Computed values

Formula  Symmetry  Case  Method  Remark  Result
palladium (Pd)  -  Co at infinite dilution  r²SCAN  it replaces Pd  heat of solution from its element -0.16 eV; heat of solution at saturation 0.03 eV; change of volume -2.9 Å³ per solute atom; solute moment 2.4 μB
chalcopyrite CuInSe2  I-42d  dilute Sn solute  r²SCAN  it replaces In; with a chemical potential of -1.78 eV for the replaced atom  heat of solution from its element -0.36 eV
tetragonal intermetallic SrAl₄  I4/mmm  Cu at infinite dilution  r²SCAN  it replaces Al; with a chemical potential of -0.2 eV for the replaced atom  heat of solution from its element -0.62 eV
tetragonal perovskite SRO  I4/mcm  As at infinite dilution  r²SCAN  it replaces Ru; with a chemical potential of -1.12 eV for the replaced atom  heat of solution from its element -1.00 eV
triclinic ordered TiGe₀.₁₂₅Si₀.₈₇₅  P-1  Y at infinite dilution  r²SCAN  it replaces Ti; with a chemical potential of -1.33 eV for the replaced atom  heat of solution from its element -0.23 eV
beta-Mn₃Al₉Si  -  Mg at infinite dilution  r²SCAN  it replaces Al; with a chemical potential of -0.12 eV for the replaced atom  heat of solution from its element 0.22 eV
orthorhombic yttrium rhodium silicide Y₃Rh₂Si₃  Cmcm  Sb at infinite dilution  r²SCAN  it replaces Si; with a chemical potential of -1.31 eV for the replaced atom  heat of solution from its element -1.72 eV
L12 TiAl3  Pm-3m  dilute Zr solute  r²SCAN  it replaces Ti; with a chemical potential of -1.63 eV for the replaced atom  heat of solution from its element -1.89 eV